DFT results

rubidium hafnium selenide (Rb4HfSe4) (I-42m) | DFT-PBEsol | atomic volume 47.9 Å3/atom
Ni-Cu compound Ni2Cu7 (P-31m) | DFT-r2SCAN | atomic volume 11.2 Å3/atom
calcium potassium selenide (CaK2Se2) (P-3m1), biaxially strained by +0.8% in the (10-10) plane | DFT (LDA) | atomic volume 29.3 Å3/atom
Fe-Pd-Ni compound FePdNi4 (C2/m) | DFT-r2SCAN | net magnetization 1.03 μB per atom
Ti3RuCoCu (I4/mmm), +1.5% biaxial strain in the (001) plane | TASK | computed E_gap 0.00 eV
VPt3Se6Te2 (P3m1) | SCAN+rVV10 | DOS spin polarization near EF 53.32 % | largest on-site spin moment 1.921 μ_B
potassium cadmium chloride (K2CdCl4) (C2/m) | DFT-HSE06 (remark: doubtful: it includes the strain energy of another functional's geometry) | enthalpy of formation -1.69 eV per atom
SnNbPt2Se8 (P2/m) | DFT-PBEsol (remark: doubtful: it includes the strain energy of another functional's geometry) | enthalpy of formation -0.40 eV per atom